Computed values

Calculations on the recoil ejection of MoO from the surface of monolayer of MoS2, then modified (S replaced by 2 O: 8.6 per nm²) (kick along the outward normal to the group MoO as a whole with ligands that it shared with its neighbours, which has 3 Mo-S, 3 Mo-O and 1 O-Mo bonds to the surface and whose Mo lies 3.35 Å below the highest atom, 1.40 nm² cell at 0 K) with r²SCAN yield a mean Bader charge of the Mo bonded to it (before the kick) of 1.79 e, a mean Bader charge of the O bonded to it (before the kick) of -0.90 e and a mean Bader charge of the S bonded to it (before the kick) of -0.53 e.